Computed values

Q: What does DFT (LDA) give for PtTa2P3F3 (Cm, #8) (remark: doubtful: it includes the strain energy of another functional's geometry)?
A: The formation energy is -1.32 eV/atom.

Q: What does PET-OMat-S (machine-learned potential) give for PtFeCo3Ni3 (P4mm)?
A: The formation energy is -0.05 eV/atom.